Simulation summary

A neutral missing Ta atom (v_Ta) in a sheet of Zr₂TaSe₆ (36 atoms per supercell) was studied in LDA, where its DOS within ~0.4 eV of EF equals 0.253 states/eV per atom.